Calculated properties

Calculations on the vanadium molybdenum silicide VMoSi₄ (P2) with r2SCAN yield a shear elastic modulus of 166 GPa and a Young's modulus of 393 GPa.

Calculations on an isolated Co solute atom in ruthenium silicide Ru₅Si₃ (Pbam) with r2SCAN yield a Co solution enthalpy of 0.18 eV, a Co dissolution enthalpy under solute-saturated conditions of 0.18 eV and a ΔV_rel(Co) of -2.8 Å^3.

Calculations on a (001) slab of Cr-Pt compound CrPt₂ (I4/mmm) with RPBE yield a γ_surf of 1.21 J m⁻².

With r2SCAN, we obtain for the neutral Au vacancy in Sr-Au-In compound SrAu₃In₃ (Pmmn) (Au-rich growth conditions) a formation energy E_f of 1.00 eV.

Calculations on NiCd₁₆Hg₁₅O₁₆Se₁₆ (P1) with r2SCAN yield a shear elastic modulus of 14 GPa and a Young's modulus of 40 GPa.

With r2SCAN+U, we obtain for the magnesium vanadium oxide Mg₄VO₅ (I4/m) a ρ of 3.99 g/cm³ and a formation energy with respect to competing phases of 12 meV atom⁻¹.

Calculations on the Sc-Fe-Ga compound Sc₄Fe₃Ga₁₆ (P4/mmm) with r2SCAN yield a K0 of 94 GPa.

Calculations on a (10-14) slab of lead indium telluride PbInTe₂ (R-3m) with r2SCAN+rVV10 yield a vacuum work function of 4.36 eV.